Te (Pm-3m) by vdW-DF3-opt1 → DOS within ~0.2 eV of E_F 0.591 states/eV per atom, average band velocity magnitude at E_F 15.17 10⁵ m/s
Pd6CoIn2 (C2/m), on the lattice of Pd6AuIn2 by DFT (r2SCAN) → DOS within ~0.2 eV of E_F 0.449 states/eV per atom, electron spin polarization in an energy window around E_F -13.76 %, largest atomic spin magnetic moment 2.124 μB
ZrIrZn5 (P4/mmm) by LAK → DOS within ~0.2 eV of E_F 0.263 states/eV per atom
Fe6Ga2N (P4/mmm) by HLE17 → DOS within ~0.2 eV of E_F 0.598 states/eV per atom, electron spin polarization in an energy window around E_F -56.25 %, largest atomic spin magnetic moment 2.609 μB